{"formula": "S in place of Si at the interface of NiSi(212) on Si(001)", "case": "1.69×10¹⁴ per cm²", "xc": "HSE06", "remark": "a lone dopant may differ; an idealized interface; the same calculation in r2SCAN failed its lab check", "shift of the electron barrier (doped less clean) [eV]": -0.30}
{"formula": "gallium replacing silicon at the interface between Y3Si5(0001) and Si(111)", "case": "0.65×10¹⁴/cm²", "xc": "r2SCAN", "remark": "a nearly equal site gives another shift; an idealized interface; this method failed its lab check", "shift of the electron barrier (doped less clean) [eV]": 0.11}
{"formula": "TiC(111)/4H-SiC(000-1) interface with interstitial hydrogen", "case": "0.76×10¹⁴/cm²", "xc": "r2SCAN", "remark": "an idealized interface; this method failed its lab check on Si and Ge", "shift of the electron barrier (doped less clean) [eV]": 0.02}
{"formula": "Er in place of Co at the interface of CoSi2(001) on Si(001), sevenfold", "case": "0.84×10¹⁴ per cm²", "xc": "r2SCAN", "remark": "another sort of site lies lower; an idealized interface; this method failed its lab check", "shift of the electron barrier (doped less clean) [eV]": -0.18}
{"formula": "F in an interstitial site at the interface between TiN(001) and the Si(001) substrate", "case": "0.67×10¹⁴/cm²", "xc": "r2SCAN", "remark": "an idealized interface; this method failed its lab check", "shift of the electron barrier (doped less clean) [eV]": 0.01}
{"formula": "tin replacing germanium at the interface between TiGe2(010) and Ge(001)", "case": "1.24×10¹⁴/cm²", "xc": "r2SCAN", "remark": "the Fermi level reaches a band edge; an idealized interface; this method failed its lab check", "shift of the electron barrier (doped less clean) [eV]": 0.02}
{"formula": "As_Si at the C54-TiSi2(010)/Si(001) interface", "case": "1.35×10¹⁴/cm²", "xc": "HSE06", "remark": "an idealized interface; the same calculation in r2SCAN failed its lab check", "shift of the electron barrier (doped less clean) [eV]": 0.00}
{"formula": "interfacial arsenic impurity on silicon lattice sites, CoSi2(110) on Si(110)", "case": "1.59×10¹⁴/cm²", "xc": "HSE06", "remark": "an idealized interface; the same calculation in r2SCAN failed its lab check", "shift of the electron barrier (doped less clean) [eV]": -0.20}
{"formula": "interfacial F interstitial, PtSi(110) on Si0.5Ge0.5(111)", "case": "0.63×10¹⁴/cm²", "xc": "r2SCAN", "remark": "another sort of site lies lower; the Fermi level reaches a band edge; an idealized interface; this method failed its lab check", "shift of the electron barrier (doped less clean) [eV]": -0.02}
{"formula": "Ni dopant on the interfacial Pt site of the PtSi(001)/Si(001) contact", "case": "0.84×10¹⁴/cm²", "xc": "r2SCAN", "remark": "another sort of site lies lower; the Fermi level reaches a band edge; an idealized interface; this method failed its lab check", "shift of the electron barrier (doped less clean) [eV]": -0.01}
{"formula": "N in place of Si at the interface of TiSi(010) on Si(110)", "case": "0.8×10¹⁴ per cm²", "xc": "r2SCAN", "remark": "another sort of site lies lower; a nearly equal site gives another shift; an idealized interface; this method failed its lab check", "shift of the electron barrier (doped less clean) [eV]": 0.21}
{"formula": "Ru_Ni at the NiSi(100)/Si(111) interface", "case": "1.3×10¹⁴/cm²", "xc": "HSE06", "remark": "an idealized interface; the same calculation in r2SCAN failed its lab check", "shift of the electron barrier (doped less clean) [eV]": 0.12}